Simulation summary

Task: estimate the r²SCAN+rVV10 result for La2NiBeI [P-6m2, No. 187].
Answer: first-neighbor distance r(Ni–Be) 2.36 Å, first-neighbor distance r(La–Ni) 2.98 Å and first-neighbor distance r(La–I) 3.49 Å

Q: What does DFT-r2SCAN give for La2Fe2Sn2C [C2/m, No. 12]?
A: The avg. spin mag. moment per Fe (own + induced) is 2.28 μ_B.